HSE06+BSE run on YNaO2 (C2/m) finished: electron–hole binding energy of the lowest direct excitonic state = 0.846 eV, photon energy of the first optically allowed exciton resonance = 5.120 eV, n_BSE(589 nm) = 2.003
PBEsol run on Al3InSb4 (No. 25) finished: mean atomic volume = 30 Å³/atom
AM05+SOC run on Cu2Nb (No. 191) finished: electronic DOS in a window of about ±0.2 eV centered on the Fermi energy = 0.320 states/eV per atom, average electron speed at the Fermi level = 5.049 10⁵ m/s
r2SCAN run on In5As4Sb (R3m), at 0.5 GPa finished: lowest zone-center optical phonon frequency (negative if imaginary) = 28.41 cm^-1